Calculated properties

gas-phase Nb(N(CH3)2)5 + CH3OH → Nb(N(CH3)2)4(CH3O) + HN(CH3)2
functional: transition-state theory with Eckart tunneling on r2SCAN-D4//ωB97X-D3(BJ)
remark: the same calculation in ωB97M-V missed its lab check on rates; overstated, as the saddle lies below the reactants
log10 of the rate constant in cm³ molecule⁻¹ s⁻¹ (100 °C, high-pressure limit): -13.9
log10 of the rate constant in cm³ molecule⁻¹ s⁻¹ (200 °C, high-pressure limit): -14.2
log10 of the rate constant in cm³ molecule⁻¹ s⁻¹ (300 °C, high-pressure limit): -14.4
log10 of the rate constant in cm³ molecule⁻¹ s⁻¹ (400 °C, high-pressure limit): -14.5